Calculated properties

According to rev-vdW-DF2, the band of the Si-O stretch of OH bonded to Si (mixed with the motion of the slab's own bonds; bend of OH bonded to Si; 7 modes per cell) at the reacting site after the step Sn-O-H* + HfCl4 → Sn-O-HfCl3* + HCl (earlier: SnCl4 binds at O-H and loses Cl as HCl, then H2O replaces the grafted group's Cl with OH, releasing HCl (three times)) on alpha-cristobalite SiO2 (101) surface carrying 4.9 × 10¹⁴ single silanols/cm² (1.6 nm² cell) (remark: not checked against measurements; the product may have lower forms) has a surface-normal component of the infrared intensity per cell of 230 km/mol.

According to DFT-PBEsol, the band of the rock of NH2 bonded to Si (the higher in wavenumber of 2 such; one mode per cell) at the reacting site after the step N-H* + Hf(NMe2)4 → N-Hf(NMe2)3* + HNMe2 on β-Si3N4(10-10) with 4.5 NH2 and 4.5 NH per nm² (1.3 nm² cell) (remark: not checked against measurements; the product may have lower forms) has a surface-normal component of the infrared intensity per cell of 0.2 km/mol.